Simulation summary

We ran r2SCAN+rVV10 on V(NEtMe)4 adsorbed on α-cristobalite SiO2(101) with 4.9 single silanols per nm² (molecular adsorption, coverage 0.61 nm⁻²) and found that its smallest H-acceptor separation among surface-donated O-H···N hydrogen bonds is 1.61 angstrom, its largest Δd(V-N) on adsorption is 0.060 angstrom and its largest Δd(C-N) on adsorption is 0.020 angstrom.

We ran r2SCAN+rVV10 on the NO/β-Si$_{3}$N$_{4}$(0001) adsorption system with site densities of 6.0 per nm² for NH$_{2}$ and 6.0 per nm² for NH (molecular adsorption, coverage 0.67 nm⁻²) and found that its length of the shortest N-H···N H-bond, measured from the surface H atom to the acceptor is 2.31 angstrom and its largest Δd(N-O) on adsorption is 0.012 angstrom.

When atomic Br adsorbed on TiN(111), with a full layer of NH in the places of the next N (coverage of 1.08 × 10¹⁴ cm⁻²) is calculated with r2SCAN+rVV10 (remark: an idealized termination), the smallest H-acceptor separation among surface-donated N-H···Br hydrogen bonds is 2.32 angstrom.

When CO$_{2}$ on hydroxylated α-Al$_{2}$O$_{3}$(0001) with 15.3 bridging OH per nm² (molecular adsorption, coverage 0.73 nm⁻²) is calculated with r2SCAN+rVV10, the length of the shortest O-H···O H-bond, measured from the surface H atom to the acceptor is 2.23 angstrom and the largest Δd(C-O) on adsorption is 0.003 angstrom.